Computed values

- MgZr2 [#166]: rev-vdW-DF2 net spin moment 0.00 μ_B/atom
- Na7Cd5 [C2/m]: r²SCAN+rVV10, for the best-conducting or the mean polarisation energy ħω_pl of the lowest plasma resonance (highest-conductivity or mean polarisation) 7.62 eV